| Compound | Space group | Theory | Average DOS within approximately ±0.2 eV of the Fermi level [states/eV per atom] | Average Fermi velocity [10⁵ m/s] |
|---|---|---|---|---|
| AgCuAu2 | P4/mmm | LDA | 0.294 | 10.58 |